Relaxed structures from a DFT study of interstitial Cr in HfZrO4 (P21)

They can include metastable forms and reference structures, such as a clean host or a free molecule. Learned potentials proposed many of the starting structures, and made any amorphous part.

A periodic cell (CrHf16O64Zr16, charge +3, atomic moments summing to 2.7 μB), relaxed in r2SCAN with forces of up to 0.18 eV/Å left:
97
Lattice="-0.0046 0 10.5321 10.0993 0 5.2652 -0.0023 10.1551 5.266" pbc="T T T"
Zr 1.17 2.569 2.487
Zr 3.867 0.033 2.726
O 2.815 3.257 3.456
O 0.19 1.276 3.822
O 5.198 1.263 3.812
O 0.223 6.334 3.849
O 0.139 3.804 4.081
O 2.81 0.711 4.458
O 2.775 5.93 4.702
Hf 3.793 2.41 5.174
Hf 1.103 5.079 5.479
O 7.323 3.27 6.015
O 2.222 3.355 6.006
O 2.219 8.419 6.003
O 4.911 1.202 6.405
O 9.917 1.273 6.466
O 4.833 6.331 6.469
O 5.002 3.767 6.939
O 7.258 0.655 7.107
O 2.221 0.77 7.059
O 7.248 5.852 7.202
O 2.105 5.772 7.252
Zr 6.357 2.399 7.705
Zr 1.157 2.53 7.698
Zr 1.186 7.608 7.725
Zr 6.221 7.624 7.727
Zr 3.837 5.027 8.042
Zr 8.926 5.11 8.078
O 2.837 3.148 8.588
O 2.876 8.371 8.583
O 7.937 8.354 8.604
O 7.793 3.4 8.717
O 0.181 1.251 9.1
O 5.154 1.327 9.065
O 5.197 6.346 9.072
O 0.141 6.357 9.134
O 0.147 3.799 9.32
O 0.176 8.884 9.306
O 5.258 8.91 9.258
O 2.779 0.537 9.671
O 7.847 0.83 9.716
O 4.782 3.989 9.832
O 2.736 5.875 9.841
O 7.942 5.877 9.818
Hf 3.674 2.192 10.314
Hf 8.943 7.64 10.334
Hf 3.905 7.714 10.287
Hf 8.904 2.544 10.37
Hf 6.264 10.114 10.628
Hf 6.258 0.017 10.672
Hf 0.948 5.111 10.653
Hf 6.38 5.066 10.71
Hf 1.159 10.13 10.675
O 2.283 3.447 11.166
Cr 3.628 4.862 11.166
O 7.262 8.337 11.215
O 2.232 8.374 11.234
O 7.226 3.295 11.264
O 4.825 6.318 11.61
O 4.91 1.296 11.682
O 9.902 1.255 11.68
O 9.876 6.362 11.737
O 9.872 3.803 11.937
O 4.889 8.839 11.863
O 9.925 8.89 11.903
O 2.307 0.953 12.213
O 4.882 3.924 12.299
O 7.245 0.755 12.4
O 2.302 5.677 12.402
O 7.188 5.814 12.454
Zr 6.231 2.529 13.047
Zr 1.224 7.62 12.997
Zr 6.246 7.629 12.996
Zr 3.874 10.101 13.211
Zr 8.879 5.094 13.335
Zr 8.948 10.138 13.311
Zr 3.859 5.059 13.782
O 2.957 8.238 13.832
O 7.88 3.3 13.914
O 7.927 8.33 13.873
O 5.29 6.366 14.48
O 0.224 8.867 14.549
O 5.268 8.933 14.548
O 5.139 3.778 14.893
O 7.893 0.761 15.035
O 7.915 5.813 15.13
Hf 8.911 2.503 15.599
Hf 8.897 7.633 15.63
Hf 3.906 7.696 15.664
Hf 1.104 10.116 15.946
Hf 6.274 5.063 16.075
O 7.265 8.418 16.494
O 9.907 6.376 17.031
O 9.936 3.816 17.205
O 4.875 8.908 17.161
O 9.953 8.879 17.182
Zr 8.914 10.143 18.54

A periodic cell (CrHf16O64Zr16, charge +5, atomic moments summing to 0.9 μB), relaxed in r2SCAN with forces of up to 0.24 eV/Å left:
97
Lattice="-0.0046 0 10.5321 10.0993 0 5.2652 -0.0023 10.1551 5.266" pbc="T T T"
O 2.254 0.686 1.89
Zr 1.192 2.489 2.473
O 2.94 3.236 3.283
O 5.283 1.234 3.83
O 0.107 6.374 3.981
O 0.18 3.783 4.132
O 2.78 0.908 4.519
Hf 4.017 2.528 5.035
Hf 1.095 5.17 5.445
O 0.048 1.152 5.846
O 2.403 3.526 5.814
O 7.182 3.466 6.089
O 2.383 8.247 6.349
O 4.976 1.22 6.433
O 4.795 6.305 6.559
O 4.816 3.758 6.741
O 7.532 1.092 6.874
Zr 1.263 2.352 6.903
O 2.309 0.598 7.04
O 2.085 5.782 7.236
O 7.245 5.937 7.171
Zr 6.198 2.555 7.767
Zr 1.135 7.56 7.911
Zr 6.191 7.566 7.862
Zr 3.765 5.053 8.06
Zr 8.9 5.096 8.115
Zr 3.855 10.144 8.133
O 9.895 1.336 8.552
O 0.245 1.438 8.611
O 2.474 3.181 8.592
O 7.77 3.449 8.686
O 7.774 8.411 8.857
O 2.629 8.572 9.03
O 5.098 1.266 9.118
O 5.142 6.295 9.152
O 0.13 6.276 9.256
O 5.096 3.797 9.356
O 0.041 8.834 9.408
O 5.186 8.836 9.443
O 7.659 0.826 9.615
O 0.09 3.747 9.597
Cr 1.267 2.328 9.66
O 2.63 1.021 9.803
O 2.761 5.841 9.837
O 7.801 5.972 9.866
Hf 8.815 2.461 10.189
Hf 3.916 7.502 10.447
Hf 4.033 2.513 10.488
Hf 8.889 7.648 10.482
Hf 1.448 9.747 10.597
Hf 6.243 5.039 10.707
Hf 6.283 10.131 10.677
Hf 1.096 5.16 10.824
O 0.321 1.464 11.06
O 2.175 3.257 11.105
O 7.259 3.327 11.249
O 2.381 8.199 11.564
O 7.448 8.616 11.579
O 4.92 1.219 11.742
O 4.874 6.288 11.792
O 9.847 6.388 11.85
O 9.908 3.773 11.938
O 4.863 3.773 11.965
O 4.948 8.838 12.033
O 0.006 8.858 12.045
O 10.054 8.942 12.025
O 7.387 0.927 12.296
O 2.13 5.724 12.521
O 7.222 5.786 12.483
Zr 6.297 2.572 12.999
Zr 6.216 7.526 13.105
Zr 1.216 7.584 13.201
Zr 8.684 9.958 13.274
Zr 3.915 10.101 13.32
Zr 3.841 5.042 13.377
Zr 8.895 5.026 13.381
O 7.921 3.28 14.007
O 7.748 8.346 14.155
O 2.644 8.688 14.335
O 5.164 6.341 14.478
O 5.283 3.828 14.618
O 0.077 8.938 14.692
O 5.188 8.868 14.683
O 7.921 0.748 14.95
O 2.716 6.012 15.036
O 7.827 5.876 15.116
Hf 3.91 7.571 15.721
Hf 8.624 2.465 15.791
Hf 8.872 7.571 15.759
Hf 6.189 5.126 16.028
Hf 1.429 9.769 16.018
Hf 6.25 10.112 16.017
O 7.478 8.619 16.831
O 9.884 6.374 17.136
O 9.901 3.791 17.338
O 4.932 8.848 17.308
Zr 8.753 9.93 18.469

A periodic cell (CrHf16O64Zr16, charge -2), relaxed in r2SCAN with forces of up to 0.38 eV/Å left:
97
Lattice="-0.0046 0 10.5321 10.0993 0 5.2652 -0.0023 10.1551 5.266" pbc="T T T"
O 2.2 0.826 1.883
Zr 1.043 2.554 2.494
Zr 3.931 0.04 2.862
O 2.61 3.554 3.476
O 0.168 6.332 3.83
O 0.171 1.242 3.908
O 5.468 1.165 4.03
O 0.062 3.827 4.111
O 2.852 0.652 4.62
O 7.985 0.678 4.602
O 2.822 5.943 4.58
Hf 3.875 2.448 4.878
Hf 1.21 5.03 5.393
O 2.189 3.24 5.942
O 7.241 3.272 5.956
O 2.223 8.43 5.98
O 4.83 1.279 6.478
O 9.859 1.264 6.486
O 4.847 6.384 6.458
O 4.873 3.848 6.634
O 2.124 0.689 7.197
O 7.209 0.695 7.201
O 2.152 5.785 7.159
O 7.188 5.79 7.191
Zr 1.178 2.551 7.696
Zr 6.2 2.566 7.676
Zr 1.193 7.607 7.722
Zr 6.229 7.635 7.739
Zr 3.872 0.011 8.013
Zr 3.879 5.102 8.011
Zr 8.878 5.079 8.063
O 2.865 3.3 8.537
O 7.922 3.21 8.594
O 2.868 8.293 8.615
O 7.961 8.301 8.6
O 5.263 1.249 9.089
O 0.205 1.277 9.142
O 0.173 6.34 9.11
O 5.221 6.342 9.11
O 5.283 3.828 9.244
O 0.205 3.809 9.316
O 0.189 8.872 9.338
O 5.266 8.841 9.35
O 2.848 0.731 9.774
O 7.897 0.712 9.838
O 2.844 5.812 9.805
O 7.866 5.819 9.827
Hf 3.876 2.519 10.185
Hf 3.861 7.602 10.341
Hf 8.867 2.533 10.388
Hf 8.947 7.6 10.356
Hf 1.171 0.033 10.709
Hf 1.173 5.079 10.698
Hf 6.199 5.062 10.703
Hf 1.148 10.142 10.72
Hf 6.256 10.131 10.747
O 2.18 3.296 11.209
O 7.213 3.287 11.241
O 7.287 8.319 11.247
O 2.197 8.351 11.238
O 4.854 1.28 11.697
O 9.873 1.269 11.748
O 9.919 6.331 11.693
O 4.872 6.375 11.709
O 4.782 3.824 11.856
O 9.901 3.799 11.939
O 4.883 8.88 11.931
O 9.936 8.89 11.941
O 2.162 5.826 12.411
O 7.214 0.673 12.455
O 7.204 5.778 12.455
Cr 3.482 2.446 12.591
Zr 6.128 2.505 13.035
Zr 1.191 7.619 13
Zr 6.234 7.608 12.996
Zr 8.915 0.009 13.348
Zr 3.852 5.096 13.35
Zr 8.901 5.056 13.332
Zr 8.906 10.149 13.341
O 7.928 3.262 13.909
O 2.903 8.337 13.854
O 7.946 8.312 13.869
O 5.252 6.375 14.416
O 5.256 3.865 14.6
O 0.215 8.883 14.611
O 5.253 8.904 14.579
O 7.902 5.818 15.105
Hf 8.908 2.547 15.601
Hf 8.924 7.603 15.626
Hf 3.876 7.669 15.624
Hf 6.197 5.095 15.957
Hf 6.215 10.153 15.971
O 7.25 8.342 16.486
O 9.898 6.358 16.99
O 9.85 3.843 17.155
O 4.888 8.9 17.187
O 9.915 8.883 17.209

A periodic cell (CrHf16O64Zr16, charge -1, atomic moments summing to 0.9 μB), relaxed in r2SCAN with forces of up to 0.31 eV/Å left:
97
Lattice="-0.0046 0 10.5321 10.0993 0 5.2652 -0.0023 10.1551 5.266" pbc="T T T"
O 2.207 0.841 1.935
Zr 1.009 2.568 2.476
Zr 3.962 0.02 2.878
O 2.653 3.521 3.455
O 0.169 6.341 3.835
O 0.169 1.253 3.898
O 5.474 1.16 4.031
O 0.083 3.83 4.092
O 2.864 0.679 4.61
O 7.99 0.674 4.601
O 2.822 5.93 4.574
Hf 3.873 2.46 4.947
Hf 1.194 5.043 5.403
O 2.188 3.252 5.945
O 7.226 3.26 5.939
O 2.229 8.438 5.987
O 4.833 1.272 6.487
O 9.868 1.269 6.483
O 4.848 6.371 6.451
O 4.864 3.833 6.628
O 2.131 0.695 7.194
O 7.214 0.7 7.201
O 2.153 5.796 7.156
O 7.18 5.772 7.177
Zr 1.172 2.551 7.699
Zr 6.21 2.561 7.682
Zr 1.193 7.616 7.73
Zr 6.241 7.62 7.737
Zr 3.87 0.001 8.019
Zr 3.875 5.104 8.01
Zr 8.877 5.093 8.062
O 2.866 3.299 8.538
O 7.928 3.217 8.59
O 2.878 8.309 8.619
O 7.969 8.296 8.597
O 5.261 1.25 9.089
O 0.205 1.278 9.138
O 0.17 6.342 9.111
O 5.22 6.339 9.112
O 0.195 3.81 9.312
O 5.279 3.829 9.256
O 0.193 8.876 9.339
O 5.271 8.836 9.354
O 2.849 0.734 9.783
O 7.899 0.717 9.838
O 2.839 5.816 9.802
O 7.865 5.82 9.827
Hf 3.885 2.525 10.173
Hf 3.861 7.6 10.346
Hf 8.871 2.536 10.382
Hf 8.951 7.609 10.357
Hf 1.176 0.035 10.711
Hf 1.164 5.084 10.683
Hf 6.207 5.066 10.699
Hf 1.155 10.15 10.713
Hf 6.263 10.126 10.751
O 2.174 3.295 11.203
O 7.206 3.28 11.236
O 7.288 8.316 11.249
O 2.201 8.361 11.238
O 4.85 1.269 11.693
O 9.879 1.273 11.742
O 9.915 6.338 11.7
O 4.862 6.36 11.717
O 4.776 3.809 11.914
O 9.897 3.804 11.93
O 4.887 8.873 11.935
O 9.942 8.895 11.942
O 2.151 5.831 12.409
O 7.215 0.671 12.453
O 7.195 5.771 12.453
Cr 3.462 2.422 12.586
Zr 6.148 2.484 13.027
Zr 1.181 7.632 12.998
Zr 6.243 7.61 12.997
Zr 8.921 0.007 13.344
Zr 8.898 5.062 13.328
Zr 8.908 10.148 13.342
Zr 3.832 5.166 13.355
O 7.921 3.251 13.894
O 2.906 8.322 13.858
O 7.948 8.314 13.87
O 5.241 6.372 14.41
O 5.207 3.842 14.566
O 0.222 8.893 14.614
O 5.251 8.898 14.587
O 7.892 5.813 15.097
Hf 8.904 2.54 15.593
Hf 8.923 7.605 15.625
Hf 3.878 7.671 15.637
Hf 6.191 5.074 15.943
Hf 6.222 10.145 15.965
O 7.252 8.341 16.487
O 9.895 6.361 16.989
O 9.836 3.847 17.149
O 4.895 8.892 17.201
O 9.919 8.89 17.204

A periodic cell (CrHf16O64Zr16, charge +6), relaxed in r2SCAN with forces of up to 0.24 eV/Å left:
97
Lattice="-0.0046 0 10.5321 10.0993 0 5.2652 -0.0023 10.1551 5.266" pbc="T T T"
O 2.203 0.839 1.88
Zr 1.201 2.532 2.469
O 2.826 3.405 3.32
O 0.019 1.26 3.82
O 5.197 1.272 3.808
O 0.062 6.312 3.774
O 0.138 3.773 4.03
O 2.67 0.98 4.507
O 7.931 0.753 4.649
Hf 3.863 2.593 5.034
Hf 1.104 5.047 5.321
Hf 1.132 0.012 5.402
O 7.252 3.307 5.897
O 2.253 3.485 6.01
O 2.426 8.613 6.179
O 9.935 1.242 6.421
O 4.872 1.296 6.351
O 5.008 6.398 6.401
O 4.852 3.881 6.512
O 2.429 6.122 6.745
O 7.334 5.68 6.95
O 2.084 0.925 7.053
O 7.219 0.742 7.334
O 5.117 8.827 7.404
Zr 6.197 2.691 7.569
Zr 1.143 2.603 7.677
Zr 1.246 7.544 7.749
Zr 3.789 5.031 7.922
Zr 6.458 7.256 7.945
Zr 8.938 4.972 7.979
Zr 3.73 10.135 8.247
O 7.883 3.247 8.601
O 2.817 3.328 8.611
O 7.868 8.505 8.746
O 5.151 1.204 8.815
O 2.585 8.52 8.898
O 0.221 1.289 9.107
O 5.027 6.264 9.096
O 0.051 6.357 9.07
O 5.206 3.731 9.199
O 0.155 3.821 9.249
O 2.548 5.935 9.421
O 0.011 8.9 9.372
O 7.642 6.036 9.515
O 2.853 0.799 9.699
O 7.431 0.708 9.866
O 4.893 8.903 9.955
Hf 3.827 2.533 10.336
Hf 8.929 7.612 10.332
Hf 8.868 2.549 10.368
Hf 3.607 7.424 10.421
Hf 1.132 5.037 10.6
Hf 6.159 5.026 10.558
Hf 1.269 0.023 10.706
Hf 6.239 10.11 10.736
O 7.187 3.269 11.167
O 2.237 3.381 11.224
O 7.379 8.366 11.367
O 2.503 8.734 11.56
O 9.834 1.222 11.65
O 4.853 1.261 11.704
O 9.95 6.303 11.671
O 4.974 6.45 11.679
O 9.863 3.78 11.839
O 4.818 3.865 11.813
O 2.389 6.11 12.015
O 10.044 8.822 11.955
O 7.331 5.668 12.165
O 7.394 0.933 12.616
O 5.423 9.176 12.665
Zr 6.17 2.639 12.986
Zr 6.455 7.249 13.006
Zr 1.231 7.571 13.06
Zr 3.818 5.115 13.188
Zr 3.529 10.082 13.157
Zr 9.102 10.12 13.165
Zr 8.937 5.028 13.26
O 7.865 3.372 13.907
O 2.885 8.378 14.048
O 7.633 8.702 13.977
Cr 6.304 10.035 14.081
O 5.056 6.423 14.335
O 5.203 3.88 14.474
O 2.579 5.923 14.743
O 7.642 6.172 14.715
O 0.249 8.855 14.662
O 5.295 9.083 15.108
Hf 8.91 2.514 15.58
Hf 3.615 7.341 15.748
Hf 8.947 7.583 15.684
Hf 6.204 5.123 15.816
O 7.39 8.283 16.726
Hf 6.243 9.946 16.801
O 9.946 6.305 16.936
O 9.941 3.768 17.14
O 10.048 8.833 17.267
Zr 9.038 10.147 18.671

A periodic cell (CrHf16O64Zr16, charge +5, atomic moments summing to 0.9 μB), relaxed in r2SCAN with forces of up to 0.20 eV/Å left:
97
Lattice="-0.0046 0 10.5321 10.0993 0 5.2652 -0.0023 10.1551 5.266" pbc="T T T"
O 2.181 0.814 1.876
Zr 1.104 2.499 2.496
Zr 3.894 0.107 2.781
O 2.763 3.087 3.572
O 0.203 1.263 3.928
O 5.259 1.323 3.943
O 0.082 6.322 3.872
O 0.186 3.795 4.111
O 2.722 5.789 4.482
O 2.893 0.716 4.61
O 7.869 0.731 4.575
Hf 3.909 2.493 5.209
Hf 1.198 0.033 5.413
Hf 1.133 5.083 5.472
O 2.125 8.359 5.862
O 5.073 6.334 5.982
O 7.349 3.231 6.106
O 2.383 3.484 6.235
O 9.899 1.279 6.514
O 4.853 1.206 6.554
O 4.987 3.728 6.701
O 7.335 5.822 7.051
O 2.177 5.957 7.088
O 2.176 0.712 7.182
O 7.203 0.689 7.2
Zr 1.027 7.635 7.648
Zr 6.29 7.589 7.56
Zr 1.116 2.47 7.775
Zr 6.282 2.486 7.823
Zr 3.635 4.762 7.862
Zr 8.918 0.065 8.101
Zr 8.878 5.034 8.075
Zr 3.886 0.145 8.171
O 2.692 8.532 8.434
O 5.014 6.264 8.585
O 7.918 8.342 8.593
O 7.893 3.321 8.729
O 2.787 3.13 8.778
O 0.06 6.33 9.099
O 0.133 1.241 9.152
O 5.232 1.308 9.241
O 5.232 8.864 9.289
O 0.167 3.794 9.363
O 5.149 3.81 9.375
O 0.237 8.875 9.366
O 2.693 5.74 9.623
Hf 3.795 7.445 9.606
O 7.761 5.907 9.739
O 7.86 0.826 9.822
O 2.829 0.751 9.875
Hf 8.932 2.529 10.421
Hf 8.827 7.638 10.353
Hf 3.867 2.575 10.468
Hf 6.201 0.027 10.734
Hf 6.272 4.975 10.654
Hf 1.111 5.071 10.666
Hf 6.212 10.125 10.712
O 2.532 8.303 11.211
O 7.306 3.35 11.33
O 4.749 6.513 11.283
O 7.184 8.348 11.291
O 2.368 3.589 11.547
O 9.924 1.255 11.744
O 9.802 6.332 11.706
O 4.85 1.322 11.806
O 9.836 8.909 11.914
O 9.93 3.784 11.984
O 4.922 3.872 11.983
O 4.895 8.852 12.166
Cr 3.693 7.478 12.304
O 7.114 5.8 12.393
O 2.339 6.11 12.371
O 7.216 0.821 12.467
Zr 6.236 2.581 13.064
Zr 0.934 7.615 13.114
Zr 6.459 7.603 13.128
Zr 3.588 4.724 13.338
Zr 8.853 5.072 13.298
O 4.655 6.604 13.714
O 2.834 8.347 13.736
O 8.015 8.458 13.939
O 7.809 3.416 14.07
O 5.123 3.904 14.626
O 0.14 8.882 14.603
O 5.22 8.88 14.685
O 7.632 6.099 14.883
Hf 3.822 7.571 15.597
Hf 8.945 7.655 15.631
Hf 8.932 2.487 15.658
Hf 6.388 4.908 15.951
Hf 1.153 10.142 15.985
O 7.342 8.504 16.521
O 9.951 6.353 16.996
O 9.938 3.81 17.206
O 4.832 8.874 17.224
O 10.002 8.891 17.187
Zr 8.85 10.152 18.583

A periodic cell (CrHf16O64Zr16, charge +4, atomic moments summing to 1.8 μB), relaxed in r2SCAN with forces of up to 0.31 eV/Å left:
97
Lattice="-0.0046 0 10.5321 10.0993 0 5.2652 -0.0023 10.1551 5.266" pbc="T T T"
O 2.235 0.739 1.993
Zr 1.15 2.666 2.372
Zr 4.123 0.038 2.75
O 2.862 3.234 3.34
O 0.205 1.202 3.663
O 0.075 6.241 3.813
O 5.224 1.284 3.903
O 0.172 3.731 3.985
O 2.673 0.627 4.555
O 7.852 0.802 4.57
Hf 3.826 2.53 5.106
Hf 1.132 5.008 5.325
Hf 6.21 0.016 5.45
O 2.13 3.208 5.914
O 7.257 3.314 5.96
O 2.272 8.272 6.013
O 9.939 1.259 6.391
O 4.83 6.323 6.435
O 4.809 1.248 6.451
O 4.822 3.785 6.609
O 2.222 5.575 7.018
O 7.181 5.788 7.126
O 7.139 0.785 7.155
O 0.31 9.089 7.239
O 2.282 0.853 7.354
Zr 6.206 2.576 7.694
Zr 1.378 7.239 7.713
Zr 6.241 7.565 7.713
Zr 1.145 2.62 7.755
Zr 3.928 5.025 8.041
Zr 8.846 5.012 7.976
Zr 3.964 0.004 8.132
O 7.933 3.192 8.589
O 2.87 3.306 8.646
O 2.698 8.601 8.62
Cr 1.398 9.947 8.592
O 7.844 8.318 8.674
O 0.198 1.239 9.112
O 5.189 6.344 9.134
O 0.096 6.367 9.085
O 5.28 1.276 9.153
O 0.182 3.832 9.278
O 5.236 3.807 9.287
O 5.194 8.882 9.34
O 2.666 6.097 9.559
O 7.812 5.748 9.735
O 0.241 9 9.712
O 7.945 0.718 9.815
O 2.901 0.724 9.929
Hf 3.869 2.52 10.35
Hf 8.773 7.448 10.326
Hf 8.907 2.512 10.359
Hf 3.9 7.617 10.41
Hf 1.15 5.112 10.624
Hf 6.275 0.004 10.714
Hf 6.179 5.036 10.681
O 2.207 3.314 11.198
O 7.255 3.264 11.219
Hf 1.232 10.056 11.254
O 2.306 8.316 11.405
O 7.433 8.524 11.37
O 4.882 1.273 11.747
O 4.83 6.335 11.704
O 9.969 6.412 11.69
O 9.885 1.26 11.774
O 4.88 3.791 11.908
O 9.87 3.843 11.869
O 4.947 8.863 11.966
O 2.189 5.719 12.333
O 7.247 5.867 12.334
O 7.198 0.709 12.479
Zr 6.263 2.557 12.998
Zr 6.255 7.601 13.031
Zr 1.295 7.419 13.159
Zr 3.871 5.029 13.302
Zr 8.87 5.09 13.29
Zr 8.716 10.135 13.271
O 7.923 3.304 13.87
O 7.983 8.328 13.908
O 2.86 8.437 13.955
O 5.198 6.316 14.352
O 5.198 3.791 14.576
O 5.301 8.865 14.624
O 2.707 5.929 14.918
O 0.04 8.817 14.934
O 7.834 5.872 15.039
Hf 8.93 2.534 15.607
Hf 3.886 7.601 15.6
Hf 8.901 7.577 15.663
Hf 6.199 5.054 15.912
Hf 1.198 10.087 15.965
O 7.324 8.402 16.556
O 9.925 6.341 16.956
O 9.891 3.831 17.104
O 4.916 8.866 17.21
O 10.071 8.834 17.585
Zr 8.861 10.129 18.71

A periodic cell (CrHf16O64Zr16, charge +3, atomic moments summing to 2.7 μB), relaxed in r2SCAN:
97
Lattice="-0.0046 0 10.5321 10.0993 0 5.2652 -0.0023 10.1551 5.266" pbc="T T T"
O 2.159 0.63 1.822
Zr 1.281 2.344 2.623
O 2.847 3.348 3.417
O 0.054 1.182 3.823
O 5.18 1.235 3.824
O 0.179 6.317 3.861
O 2.694 0.846 4.398
O 0.004 3.76 4.423
O 7.819 0.765 4.511
O 2.874 5.799 4.643
Hf 3.865 2.525 5.075
Hf 1.182 5.018 5.459
O 2.179 8.391 5.929
O 2.238 3.197 5.999
O 7.298 3.317 6.022
O 4.807 1.239 6.436
O 9.9 1.262 6.432
O 4.874 6.345 6.469
O 4.891 3.782 6.669
O 2.196 0.523 7.034
O 7.156 0.704 7.133
O 0.27 4.004 7.234
O 7.173 5.769 7.227
O 2.253 5.859 7.223
Zr 1.352 2.199 7.739
Zr 6.213 2.492 7.716
Zr 6.239 7.619 7.733
Zr 1.123 7.722 7.654
Zr 4.068 5.101 8.014
Zr 3.851 10.104 8.04
Zr 8.849 5.048 8.189
O 2.752 3.458 8.614
Cr 1.375 4.88 8.593
O 2.833 8.32 8.615
O 7.905 8.361 8.603
O 7.835 3.222 8.662
O 0.143 6.322 8.962
O 0.078 1.272 9.088
O 5.167 1.261 9.13
O 5.19 6.356 9.165
O 5.203 3.8 9.339
O 0.145 8.837 9.261
O 5.179 8.863 9.316
O 2.659 0.967 9.599
O 7.79 0.666 9.748
O 0.143 3.902 9.731
O 2.661 5.712 9.837
O 7.825 5.872 9.848
Hf 8.752 2.376 10.335
Hf 3.861 2.549 10.382
Hf 3.793 7.596 10.37
Hf 8.91 7.606 10.35
Hf 1.123 0.023 10.635
Hf 1.107 10.099 10.607
Hf 6.18 5.09 10.719
Hf 6.176 10.124 10.653
Hf 1.181 4.964 11.21
O 2.108 8.299 11.19
O 7.227 8.377 11.228
O 7.364 3.41 11.347
O 2.268 3.228 11.399
O 4.798 1.255 11.701
O 9.936 1.329 11.699
O 4.786 6.326 11.721
O 9.903 6.334 11.673
O 4.801 8.857 11.885
O 9.864 8.902 11.851
O 4.898 3.787 11.957
O 7.21 0.772 12.35
O 7.121 5.84 12.439
O 2.235 5.915 12.604
Zr 6.212 2.525 13.019
Zr 6.185 7.641 12.969
Zr 1.118 7.684 13.024
Zr 8.844 0.003 13.294
Zr 8.717 5.06 13.319
Zr 3.894 10.1 13.313
Zr 8.826 10.1 13.251
Zr 3.92 5.084 13.389
O 7.933 3.241 13.903
O 7.903 8.28 13.858
O 2.846 8.366 13.905
O 5.24 6.351 14.412
O 5.268 3.788 14.616
O 0.155 8.9 14.551
O 5.204 8.878 14.565
O 7.887 5.815 15.098
Hf 3.833 7.588 15.624
Hf 8.895 7.588 15.619
Hf 8.873 2.491 15.657
Hf 6.239 5.074 15.982
Hf 6.149 10.11 15.955
O 7.232 8.341 16.491
O 9.847 6.333 17.055
O 9.848 8.914 17.143
O 4.85 8.861 17.182
O 10.055 3.759 17.611

A periodic cell (CrHf16O64Zr16, charge +2, atomic moments summing to 1.8 μB), relaxed in r2SCAN with forces of up to 0.10 eV/Å left:
97
Lattice="-0.0046 0 10.5321 10.0993 0 5.2652 -0.0023 10.1551 5.266" pbc="T T T"
O 2.133 0.668 1.936
Zr 1.193 2.496 2.527
Zr 3.85 0.008 2.821
O 2.881 3.231 3.376
O 0.084 6.319 3.645
O 5.232 1.241 3.9
O 0.17 1.284 3.921
O 0.154 3.801 4.088
O 2.782 5.829 4.539
O 2.815 0.746 4.572
O 7.919 0.66 4.6
Hf 3.857 2.516 5.13
Hf 1.15 5.048 5.404
O 2.146 8.356 5.938
O 2.2 3.288 5.998
O 7.26 3.292 6.036
O 9.892 1.225 6.516
O 4.844 1.253 6.48
O 4.786 6.332 6.461
O 4.839 3.783 6.697
O 2.124 0.718 7.193
O 7.188 0.695 7.185
O 2.103 5.781 7.167
O 7.175 5.816 7.162
Zr 6.2 2.516 7.749
Zr 1.24 7.611 7.713
Zr 6.146 7.609 7.703
Zr 1.181 2.532 7.754
Zr 8.84 4.988 7.976
Zr 3.814 5.067 8.045
Zr 3.816 0.005 8.063
Zr 8.904 0.095 8.128
O 7.855 8.39 8.508
O 7.909 3.207 8.649
O 2.882 8.362 8.617
O 2.842 3.275 8.673
O 5.189 1.255 9.144
O 5.142 6.326 9.117
O 0.169 1.289 9.165
O 5.232 3.803 9.349
O 5.247 8.861 9.339
O 0.13 3.842 9.378
O 0.129 8.895 9.361
O 7.808 5.813 9.727
O 2.804 0.735 9.833
O 2.695 5.895 9.759
O 7.854 0.78 9.854
Hf 8.898 7.582 10.027
Hf 3.839 7.622 10.34
Hf 3.884 2.512 10.367
Hf 8.901 2.559 10.404
Hf 6.184 5.088 10.683
Hf 1.13 10.142 10.704
Hf 6.215 10.142 10.704
Hf 1.244 4.941 10.757
O 2.178 8.374 11.214
O 2.218 3.224 11.289
O 7.294 3.399 11.34
O 7.322 8.24 11.28
O 9.869 6.376 11.468
O 4.803 6.333 11.723
O 4.826 1.26 11.751
O 9.872 1.267 11.756
O 4.851 3.801 11.93
O 4.822 8.895 11.891
O 9.93 3.789 11.962
O 9.831 8.844 12.012
O 7.173 0.718 12.436
O 2.165 5.752 12.441
O 7.228 5.895 12.485
Cr 8.615 7.366 12.592
Zr 1.185 7.604 12.923
Zr 6.158 2.503 13.004
Zr 6.023 7.629 13.015
Zr 8.9 0.052 13.303
Zr 3.832 5.042 13.349
Zr 8.772 4.828 13.366
O 2.873 8.301 13.838
O 7.784 8.421 13.926
O 7.874 3.079 13.963
O 9.87 6.509 13.994
O 5.167 6.324 14.402
O 0.203 8.892 14.533
O 5.22 3.781 14.612
O 5.164 8.888 14.596
O 7.819 5.745 15.116
Hf 3.814 7.608 15.621
Hf 8.867 7.579 15.649
Hf 8.902 2.479 15.699
Hf 6.17 5.056 15.985
Hf 1.148 10.144 15.967
Hf 6.192 10.126 15.968
O 7.173 8.332 16.464
O 9.954 6.285 16.805
O 9.932 3.73 17.243
O 4.804 8.88 17.194
O 9.858 8.853 17.195
